Simulation summary

With ωB97M-V/SMD//B3LYP-D4, we obtain for the solution reaction HCl + Zr(OH)3(OZr(OH)3) → ZrCl(OH)3 + Zr(OH)4 (solvent: water) (1 M in pure H2O, no dissociation, no explicit solvent waters) (remark: checked against only a few measurements) a ΔG_rxn at 25 °C of -37.3 kJ/mol and an electronic energy of reaction of -23.3 kJ/mol. Calculations on the solution-phase reaction HF + GeH(OH)(GeH3)2 → GeH4 + GeHF(OH)(GeH3) (solvent: water) (1 M in pure H2O, no dissociation, no explicit solvent waters) with PBE0-D3(BJ)/SMD//B3LYP-D4 (remark: checked against only a few measurements; the continuum hydrates HF too weakly) yield a ΔG_rxn at 25 °C of -35.5 kJ/mol. With PBE0-D3(BJ)/SMD//B3LYP-D4, we obtain for the aqueous reaction HCl + In(OH)2(OInF(OH)(H2O))(H2O) → InFCl(OH)(H2O) + In(OH)3(H2O) (undissociated molecules at 1 mol/L in pure water, no explicit solvent) (remark: checked against only a few measurements) a ΔG_rxn at 25 °C of -49.9 kJ/mol. With LC-ωPBE-D3(BJ)/SMD//B3LYP-D4, we obtain for the solution-phase reaction H2O2 + Ga(OH)2(NH2)(H2O) → Ga(OH)2(ONH2)(H2O) + H2O (solvent: water) (1 M in pure H2O, no dissociation, no explicit solvent waters) (remark: checked against only a few measurements) a ΔG_rxn at 25 °C of -78.5 kJ/mol. Calculations on the solution-phase reaction Cl2 + In(OH)2(PH2)(H2O) → PH2Cl + InCl(OH)2(H2O) (solvent: water) (1 M in pure H2O, no dissociation, no explicit solvent waters) with ωB97M-V/SMD//B3LYP-D4 (remark: checked against only a few measurements) yield a ΔG_rxn at 25 °C of -253.8 kJ/mol and an electronic energy of reaction of -252.9 kJ/mol. Calculations on the formation of P(O)(OH)2(OGeF(OH)2) and Ge(OH)4 from H3PO4 and Ge(OH)3(OGeF(OH)2) in water (1 M in pure H2O, no dissociation, no explicit solvent waters) with LC-ωPBE-D3(BJ)/SMD//B3LYP-D4 (remark: checked against only a few measurements) yield a ΔG_rxn at 25 °C of 2.5 kJ/mol. With DLPNO-CCSD(T)/CBS//B3LYP-D4 plus ωB97M-V/SMD solvation, we obtain for the solution-phase reaction HF + SiH(OH)3 → SiF(OH)3 + H2 (solvent: water) (1 M in pure H2O, no dissociation, no explicit solvent waters) (remark: checked against only a few measurements; the continuum hydrates HF too weakly) a ΔG_rxn at 25 °C of -122.8 kJ/mol. Calculations on the solution-phase reaction HF + Si(NH2)2(NHSiH3)2 → SiH3(NH2) + SiF(NH2)2(NHSiH3) (solvent: water) (1 M in pure H2O, no dissociation, no explicit solvent waters) with LC-ωPBE-D3(BJ)/SMD//B3LYP-D4 (remark: checked against only a few measurements; the continuum hydrates HF too weakly) yield a ΔG_rxn at 25 °C of -76.7 kJ/mol. Calculations on the solution-phase reaction H2O2 + SiH3(GeH3) → H2O + SiH2(OH)(GeH3) (solvent: water) (1 M in pure H2O, no dissociation, no explicit solvent waters) with LC-ωPBE-D3(BJ)/SMD//B3LYP-D4 (remark: checked against only a few measurements) yield a ΔG_rxn at 25 °C of -407.7 kJ/mol. With PBE0-D3(BJ)/SMD//B3LYP-D4, we obtain for the solution-phase reaction SiF3(NHSiH3) + NH2OH → SiF3(ONH2) + SiH3(NH2) (solvent: water) (1 M in pure H2O, no dissociation, no explicit solvent waters) (remark: checked against only a few measurements) a ΔG_rxn at 25 °C of -8.4 kJ/mol. With DLPNO-CCSD(T)/CBS//B3LYP-D4 plus ωB97M-V/SMD solvation, we obtain for the aqueous reaction HCl + GaCl2(SbH2)(H2O) → GaCl3(H2O) + SbH3 (undissociated molecules at 1 mol/L in pure water, no explicit solvent) (remark: checked against only a few measurements) a ΔG_rxn at 25 °C of -45.5 kJ/mol. Calculations on the solution-phase reaction H3PO4 + Te(GeH3)(GeH2OH) → P(O)(OH)2(OGeH2OH) + TeH(GeH3) (solvent: water) (1 M in pure H2O, no dissociation, no explicit solvent waters) with PBE0-D3(BJ)/SMD//B3LYP-D4 (remark: checked against only a few measurements) yield a ΔG_rxn at 25 °C of 21.9 kJ/mol.